Calculated properties

With G₀W₀@r2SCAN, we obtain for BiMgO₆Sb (#150) a computed band gap by G0W0 of 2.15 eV. With G₀W₀@r2SCAN, we obtain for strontium selenite (#62) a computed band gap by G0W0 of 6.90 eV. Calculations on O₆ScY₃ (#206) with G₀W₀@r2SCAN yield a computed band gap by G0W0 of 5.94 eV. Calculations on MoO₁₄V₂W₂ (#59) with G₀W₀@r2SCAN yield a computed band gap by G0W0 of 1.84 eV. With G₀W₀@r2SCAN, we obtain for CdZn7P16 (C2) a computed band gap by G0W0 of 2.15 eV. Calculations on BiKO₂ (#15) (against: water) with G₀W₀@r2SCAN yield a computed band gap by G0W0 of 3.44 eV. With G₀W₀@r2SCAN, we obtain for AsNa₃O₃S (#161) a computed band gap by G0W0 of 6.25 eV. Calculations on As₂BaS₆Sr₂ (#9) (against: CdTe) with G₀W₀@r2SCAN yield a computed band gap by G0W0 of 3.44 eV.